DFT results

Q: What does LAK give for Ge5Sn [P3m1] (remark: doubtful)?
A: The density of states within about 0.2 eV of the Fermi level is 0.023 states/eV per atom.